{"formula": "orthorhombic GaGe₈As (101)", "sg": "Imm2, no. 44", "xc": "DFT (r2SCAN)", "remark": "may be polar", "surface energy σ [J/m^2]": 1.06}
{"formula": "orthorhombic Mg₂NaK₃Si₂O₈", "sg": "Pca2₁, no. 29", "xc": "Slack's formula on r²SCAN+rVV10's elastic constants", "phonon thermal conductivity at T = 300 K (Slack model) [W/(m·K)]": 1.8}
{"formula": "triclinic Mo₆ZrS₈", "sg": "P1, no. 1", "case": "gap: G0W0, wavelength: 589, thickness: 100", "xc": "an independent-particle absorption spectrum (r²SCAN, shifted to G0W0's gap)", "calculated absorption onset relative to the band gap [eV]": 0.16, "RI at 589 nm": 4.25, "birefringence value (Δn) at λ = 589 nm": 0.639}
{"formula": "orthorhombic Be₂HgTe₃", "sg": "Imm2, no. 44", "xc": "DFT (r2SCAN)", "bulk modulus K [GPa]": 52}
{"formula": "PdScO2", "sg": "R-3m", "xc": "DFT (PBEsol)", "rigidity modulus [GPa]": 53, "Young's modulus [GPa]": 143}
{"formula": "orthorhombic In₃Rb₆As₅", "sg": "Cmce, no. 64", "xc": "r²SCAN+rVV10", "total magnetic moment per atom [μ_B/atom]": 0.00}
{"formula": "trigonal Al₄Ba₃O₉", "sg": "P-31c, no. 163", "xc": "DFT (r2SCAN)", "total magnetic moment per atom [μ_B/atom]": 0.00}
{"formula": "hexagonal Mg₂SiB₂", "sg": "P-6m2, no. 187", "xc": "DFT (r2SCAN)", "bulk modulus K [GPa]": 107}
{"formula": "monoclinic Co₅RbS₈", "sg": "C2/m, no. 12", "xc": "DFT (r2SCAN)", "density ρ [g/cm³]": 4.62, "E_hull (compound itself excluded from the hull) [meV per atom]": 15, "E_coh [eV atom⁻¹]": 4.03}
{"formula": "trigonal Zn₂NaKAs₂ (11-24)", "sg": "P-3m1, no. 164", "xc": "r²SCAN+rVV10", "surface energy σ [J/m^2]": 0.65}
{"formula": "monoclinic Rb₃HgO₅P", "sg": "Cm, no. 8", "xc": "DFT (r2SCAN)", "remark": "without LO-TO splitting", "top zone-centre optical mode [1/cm]": 1074}
{"formula": "spinel Cr₄GaLiO₈", "xc": "r²SCAN+U", "total magnetic moment per atom [μ_B/atom]": 0.00}
{"formula": "cubic Pb₃CaS₄", "sg": "Pm-3m, no. 221", "xc": "DFT (r2SCAN)", "volume per atom [Å^3/atom]": 25.9}
{"formula": "triclinic Cr₁₁Rb₈Cs₂Te₁₆", "sg": "P1, no. 1", "xc": "DFT (r2SCAN)", "rigidity modulus [GPa]": 7, "Young's modulus [GPa]": 18}
{"formula": "cubic Sn₂K₂S₃ (110)", "sg": "I2₁3, no. 199", "xc": "r²SCAN+rVV10", "surface energy σ [J/m^2]": 0.31}
{"formula": "P2S3", "sg": "P21/c", "case": "temperature: 300", "xc": "Boltzmann equation in r²SCAN+rVV10", "average κ_L at 300 K (BTE, r2SCAN) [W/(m·K)]": 4.83, "smallest principal value of the lattice thermal conductivity tensor at 300 K from the Boltzmann transport equation with r²SCAN [W/(m·K)]": 1.00, "lattice thermal conductivity anisotropy κ_max/κ_min at 300 K (dispersion-corrected r2SCAN)": 9.6, "average frequency-normalised phonon broadening at 300 K from r2SCAN including dispersion interactions [%]": 1.0, "wave-like tunneling fraction of the lattice thermal conductivity at 300 K from the Boltzmann transport equation with r2SCAN [%]": 3.00}
{"formula": "trigonal In₃Au₂ (01-11)", "sg": "P-3m1, no. 164", "xc": "DFT (r2SCAN)", "work function φ [eV]": 4.17}
{"formula": "BaSrAlSbO6", "sg": "F-43m", "xc": "DFT (r2SCAN)", "total magnetic moment per atom [μ_B/atom]": 0.00}
{"formula": "orthorhombic GaMnBiO₅", "sg": "Pbam, no. 55", "xc": "r²SCAN+U", "calculated band gap [eV]": 0.91}
{"formula": "CaAl2Si2", "sg": "P-3m1", "xc": "DFT (r2SCAN)", "total magnetic moment per atom [μ_B/atom]": 0.00}
{"formula": "Vernier-phase Y₇O₆F₉", "xc": "hybrid DFT (HSE06)", "calculated band gap [eV]": 5.73}
{"formula": "rhombohedral Th₂SBr₂", "sg": "R-3m, no. 166", "xc": "r²SCAN+rVV10", "total magnetic moment per atom [μ_B/atom]": 0.00}
{"formula": "trigonal Bi₅Te₄ (0001)", "sg": "P-3m1, no. 164", "xc": "r²SCAN+rVV10", "surface energy σ [J/m^2]": 0.25}
{"formula": "Sc5S4Cl2", "sg": "P-3m1", "case": "spin-orbit: if heavy", "xc": "DFT (r2SCAN)", "Allen-Dynes logarithmic average frequency ω_ln (r2SCAN, any SOC correction included) [meV]": 15.1, "r2SCAN London penetration depth λ_L in the clean limit, including any SOC correction [nm]": 66, "ξ_clean (r²SCAN, incl. spin-orbit coupling correction, if any) [nm]": 37, "relative spread of the superconducting gap over the Fermi surface (r2SCAN, with any SOC correction) [%]": 59, "λ_ep⟨(ħω)²⟩ in r²SCAN, including any correction for spin–orbit coupling [meV²]": 330}